The Ga_{Al} defect in D03 Fe3Al (1 in every 8 substituted) was studied in TM (remark: doubtful: it includes the strain energy of another functional's geometry), where its ΔE_sub equals 0.09 eV.

Within HSE12, the (100) surface of SrCo2Ga5 (space group Immm) (7.9 Å film) (remark: doubtful: it includes the strain energy of another functional's geometry) is found to have a surface energy of 1.29 J/m^2.

The Ba_{Sr} defect (next to 4 Ag and 3 Ga) in Sr2AgGa (space group P21/m, monoclinic) (1 in every 16 substituted) was studied in r2SCAN+SOC, where its electronic DOS in a window of about ±0.4 eV centered on the Fermi energy equals 0.656 states/eV per atom.

Cd4Se3S (space group P-43m) was studied in LDA (remark: doubtful: it includes the strain energy of another functional's geometry), where its CdS–CdSe mixing energy (F-43m endmembers as reference) equals 4.241 meV atom⁻¹.

The (010) surface plane of TaNbNi2Al4 (space group Cm, monoclinic) (5.6 Å slab) was studied in HSE06, where its electronic DOS in a window of about ±0.2 eV centered on the Fermi energy equals 0.518 states/eV per atom.

A neutral Co-on-Ni antisite (next to 4 Co and 8 Ni) in CoPtNi3 (space group I4mm) (25-atom cell, from the pure elements) was studied in PBEsol, where its formation enthalpy equals -0.07 eV.

Within PBEsol, a neutral Ba interstitial in BaZn2Bi2 (space group I4/mmm) (25-atom cell) is found to have an electronic DOS in a window of about ±0.4 eV centered on the Fermi energy of 0.352 states/eV per atom.

The Cs_{Rb} defect in Rb2NaMgF6 (space group I4/mmm, tetragonal) (1 in every 6 substituted) was studied in r2SCAN, where its ΔE_sub equals 0.10 eV.

Within DSH, the V_{S}^{0} defect (site 2 of 7) in Mg4Zn4S7Se (space group Pm, monoclinic) (32-atom supercell) is found to have a computed largest gap near EF of 2.525 eV and a computed E_gap (HOMO-LUMO) of 2.525 eV.

Ba3ScO (space group Pm-3m, cubic) was studied in vdW-DF, where its average volume per atom equals 35.8 Å³/atom.

Within r2SCAN+rVV10, the B_{As}^{0} defect (next to 3 Al and 1 In) in InAl2BAs4 (space group R3m, rhombohedral) (pure-element reservoirs, 32-atom supercell) (remark: doubtful) is found to have a formation enthalpy of 2.63 eV.

Within LDA, PdCuZnAl (space group P4mm, tetragonal) is found to have a computed band gap of 0.00 eV.